Calculated properties

PBEsol gives trigonal SiPdGe (P31m, no. 157) (remark: doubtful: it includes the strain energy of another functional's geometry) an enthalpy of formation of -0.17 eV atom⁻¹.

MACE-MPA-0 (machine-learned potential) gives tetragonal PtAl4 (I4/m, no. 87) an enthalpy of formation of -0.36 eV atom⁻¹.

r2SCAN predicts that trigonal YGa2Al3N6 (P3m1, no. 156) (remark: doubtful: it includes the strain energy of another functional's geometry) has an enthalpy of formation of -1.23 eV atom⁻¹.

MACE-MPA-0 (machine-learned potential) predicts that trigonal InGa2Al3N6 (P31m, no. 157) has an enthalpy of formation of -0.87 eV atom⁻¹.

LDA gives orthorhombic Na4SbVAs4 (I222, no. 23) (remark: doubtful: it includes the strain energy of another functional's geometry) an enthalpy of formation of -0.27 eV atom⁻¹.

PBE predicts that trigonal Hg8S4Te3Se (P3m1, no. 156) has an enthalpy of formation of -0.11 eV atom⁻¹.

PET-OMAD-S (machine-learned potential) predicts that orthorhombic Hf4Si3Ge (Cmmm, no. 65) has an enthalpy of formation of -0.53 eV atom⁻¹.

PBE gives HfN (P63/mmc) an enthalpy of formation of -1.84 eV atom⁻¹. In the lab, HfN (Fm-3m) shows a formation enthalpy of -369.3 kJ/mol (298 K).

PBE gives hexagonal Ge3Sn3N8 (P-6, no. 174) an enthalpy of formation of 0.21 eV atom⁻¹.

LDA predicts that monoclinic Y6ScAlN8 (C2/m, no. 12) has an enthalpy of formation of -1.95 eV atom⁻¹.

MACE-MPA-0 (machine-learned potential) gives trigonal ZrSiC2 (P3m1, no. 156) an enthalpy of formation of -0.04 eV atom⁻¹.

rev-vdW-DF2 gives rhombohedral Ge2BiSbTe5 (R3m, no. 160) an enthalpy of formation of -0.12 eV atom⁻¹.

PBEsol gives MoSSe (P63mc) (remark: doubtful: it includes the strain energy of another functional's geometry) an enthalpy of formation of -0.87 eV atom⁻¹.

PBEsol predicts that tetragonal ScAgTi2O6 (I-42m, no. 121) (remark: doubtful: it includes the strain energy of another functional's geometry) has an enthalpy of formation of -2.62 eV atom⁻¹.

PBE gives tetragonal MgFe2B2 (I4/mmm, no. 139) (remark: not the ground state) an enthalpy of formation of -0.19 eV atom⁻¹.

LDA predicts that GaSiGe2 (P2) has an enthalpy of formation of 0.18 eV atom⁻¹.

MACE-MPA-0 (machine-learned potential) gives rhombohedral ScIn2GaO6 (R3, no. 146) an enthalpy of formation of -2.24 eV atom⁻¹.

SevenNet-l3i5 (machine-learned potential) gives tetragonal SnSiO4 (P-421m, no. 113) an enthalpy of formation of -2.01 eV atom⁻¹.

r2SCAN gives CuAlGaSe4 (I-4) an enthalpy of formation of -0.63 eV atom⁻¹.

PBE gives orthorhombic PVO4 (Cmcm, no. 63) (remark: not the ground state) an enthalpy of formation of -2.20 eV atom⁻¹.

MS2 predicts that tetragonal HfSi3C4 (P-4m2, no. 115) (remark: doubtful: it includes the strain energy of another functional's geometry) has an enthalpy of formation of -0.09 eV atom⁻¹.

SCAN gives trigonal Y2Au2MgSn (P3m1, no. 156) an enthalpy of formation of -0.93 eV atom⁻¹.

PBE gives rock-salt NbN an enthalpy of formation of -0.99 eV atom⁻¹. In experiments on NbN (ε, hexagonal, P63/mmc), the formation enthalpy is -234 kJ/mol.

PBEsol gives tetragonal TiNbC2 (P4/mmm, no. 123) (remark: doubtful: it includes the strain energy of another functional's geometry) an enthalpy of formation of -0.80 eV atom⁻¹.

LDA gives orthorhombic Ta4RuAl11 (C222, no. 21) an enthalpy of formation of -0.30 eV atom⁻¹.

PBE predicts that rhombohedral SbGaAs2 (R3m, no. 160) has an enthalpy of formation of 0.00 eV atom⁻¹.

MACE-MPA-0 (machine-learned potential) predicts that orthorhombic SbBN2 (Amm2, no. 38) (remark: doubtful: it includes the strain energy of another functional's geometry) has an enthalpy of formation of 0.22 eV atom⁻¹.

r2SCAN predicts that trigonal InAlN2 (P3m1, no. 156) (remark: doubtful: it includes the strain energy of another functional's geometry) has an enthalpy of formation of -0.73 eV atom⁻¹.

PBEsol+D3(BJ) gives chalcopyrite CuGaTe2 (remark: doubtful: it includes the strain energy of another functional's geometry) an enthalpy of formation of -0.17 eV atom⁻¹. In the lab, it shows a formation enthalpy of -168.2 kJ/mol, or -0.4358 eV/atom.

PBE predicts that orthorhombic WSb2 (Fdd2, no. 43) has an enthalpy of formation of 0.37 eV atom⁻¹.

r2SCAN gives SnSrTi2O6 (Fm-3m) an enthalpy of formation of -2.95 eV atom⁻¹.

PBE predicts that orthorhombic Ta2NbCN2 (Imm2, no. 44) has an enthalpy of formation of -0.89 eV atom⁻¹.